A surface Ga atom (bonded to 4 O; 1.2 Å below the surface's top heavy atom; one of 4 alike) of pristine am-InGaZnO4 surface was studied in PBEsol ΔSCF on r2SCAN+rVV10 geometries (remark: its lab check passed, but had no case like this; one small patch, and a learned potential made the glass), where its ΔBE(Ga 2p3/2) vs. the substrate peak equals 0.23 eV.
One HF molecule in amorphous SiO2 of low density (at one cell's bottleneck, centred 2.9 Å from the nearest atom of the undisturbed glass, closest contact H to O 2.25 Å, at the transition state) was studied in r2SCAN+rVV10 (remark: the glass is a bond-switching model; a lower path may be missing), where its sum of the net Bader charges of the molecule's atoms equals -0.02 e, its internuclear distance of the molecule's bond equals 0.935 Å, its greatest distance moved by any atom of the glass equals 0.06 Å and its glass strain energy equals 0.02 eV.